First-principles data

wurtzite zinc(II) oxide (P63mc) | r2SCAN+rVV10 | density 5.77 g cm⁻³ | E_coh 3.93 eV/atom; vs experiment: density 5.675 g/cm³ (zincite, 298 K, theoretical, from X-ray diffraction), cohesive energy 173.8 kcal/mol
Cd3InSbTe3 (R3m), (10-11) surface | r2SCAN+rVV10 | γ_surf 0.45 J/m2
Sc5SbTe4 (I4/m), (110) surface | r²SCAN | vacuum work function 3.20 eV
NaAl(AsO4)F (C2/c) | r2SCAN+rVV10 | density 3.95 g cm⁻³ | energy relative to competing phases -38 meV per atom | E_coh 5.02 eV/atom; vs experiment: density 3.9 g/cm³ (durangite, single crystal, approximate, from specific gravity)
Sn5O2(PO4)2 (P-1) | r²SCAN | density 4.55 g cm⁻³ | energy relative to competing phases 0 meV per atom | E_coh 4.88 eV/atom
Ag2(ClO4)(SCN) (C2/c), Zn in an interstitial position | the study of a defect (r2SCAN, against HSE06's band edges) | E_form (mid-gap Fermi level, growth conditions favoring the defect) 4.19 eV | formation energy of the interstitial with the Fermi level at midgap, referenced to the pure element 1.26 eV
Sr2BiFeSe5 (strontium bismuth iron selenide) (Pnma) | HSE | computed smallest valence-to-conduction band separation at the same k-point 1.75 eV | computed SOC-corrected band gap 1.51 eV
Hf2NbC3 (P-3m1), (01-14) surface | r²SCAN | vacuum work function 3.70 eV